DFT results

gaseous VCl3(NMe2)⁻, triplet, anion of: trichloro(dimethylamido)vanadium
functional: ωB97X-D3(BJ)
largest Cl-V-N angle: 113 degrees